DFT results

We ran MS-PBEl on monoclinic CsRb₇As₂I₂ (space group #6) (remark: doubtful: it includes the strain energy of another functional's geometry) and found that its mixing energy relative to Cs₄AsI and Rb₄AsI in the R-3m structure is 5.895 meV atom⁻¹.